First-principles data

## CsLiHfF6 (P312, no. 149)
DFT-LDA results
volume: 17.0 Å³ per atom

## RbCsSc2Te4 (P-6m2, no. 187)
rSCAN results
remark: doubtful: it includes the strain energy of another functional's geometry
formation energy: -1.45 eV per atom

## CsHgF (P4/nmm, no. 129)
PBEsol+D3 results
bulk modulus: 37 GPa

## InFeB2O6 (R-3, no. 148), -1% uniaxial strain along [11-20]
DFT (PBEsol) results
remark: not the ground state
volume: 9.7 Å³ per atom

## Ga2AlAs3 (I-4m2, no. 119), -1% biaxial strain in the (001) plane
DD-RSH-CAM results
remark: doubtful: the k-mesh, or the interpolation on it, may be too coarse
calculated band gap: 1.84 eV

## Fe2PdAl3 (P-3m1, no. 164)
MACE-MPA-0 (machine-learned potential) results
transverse speed of sound in a polycrystal: 3.358 km/s
elastic Debye temperature: 478.4 K

## MgZnPbSnS4 (P2/m, no. 10), +1.2% uniaxial strain along [010]
DFT (PBEsol) results
energy relative to the unstrained cell: 0.628 meV/atom
uniaxial stress, positive in tension: 0.807 GPa

## HfZr2S3Se3 (P3m1, no. 156)
DFT-LDA results
calculated smallest direct gap: 1.056 eV

## lutetium orthotantalate (LuTaO4) (Cmc21, no. 36)
HSE06 hybrid DFT results
bulk modulus: 116 GPa

## RbAgCaH4 (I4mm, no. 107)
BLYP results
formation energy: -0.16 eV per atom

## MnFeZnAl3 (I4/mmm)
DFT (PBEsol) results
transverse speed of sound in a polycrystal: 3.476 km/s
elastic Debye temperature: 494.8 K

## PbTiF6 (Fm-3m), +3% uniaxial strain along [001], other dimensions held
r2SCAN meta-GGA results
energy relative to the unstrained cell: 6.496 meV/atom
uniaxial stress, positive in tension: 3.123 GPa